Q: What does HSE06-D3(BJ)//r2SCAN+rVV10 give for the reaction WCl5 → WCl4* + Cl* on non-crystalline SiO₂ with 4.1 surface OH groups per square nanometer (1.45 nm² supercell) (remark: r2SCAN+rVV10 missed its lab check on barriers; one patch of a glass that a learned potential made; the slab has a lower form)?
A: The activation barrier from the adsorbed state is 3.00 eV and the TS energy relative to separated reactants is 1.80 eV.

Q: What does RPBE//r2SCAN+rVV10 give for the etch step (*Si)Si(OH)3 + HF(g) → *SiH + SiF(OH)3(g) (HF breaking the last Si-Si back bond; once the site has reacted with 2 H2O) on Si(100)-(2×1):H with one H on each dimer atom (1.18 nm² surface cell) (remark: r2SCAN+rVV10 missed its lab check on barriers)?
A: The activation energy from the adsorbed state is 1.58 eV, the TS energy relative to separated reactants is 1.35 eV and the ETS − E_products(ads) is 3.13 eV.